Computed values

crystal, case, functional, remark, ¹⁷O quadrupole coupling constant (C_Q) [MHz]
a-InGaZnO4 (cooling rate 3 K/ps), "O atom (bonded to 1 Ga and 2 Zn; to 1 In, 1 Ga and 2 Zn without the defect; 1.67 Å from the defect) at interstitial H (charge +1; as a hydroxyl; nearest metals Ga at 2.4 Å, In at 2.6 Å, Zn at 2.7 Å, Zn at 2.7 Å and Ga at 2.9 Å)", HSE06 on r2SCAN geometries, such values missed their lab check; a learned potential made the glass, 3.89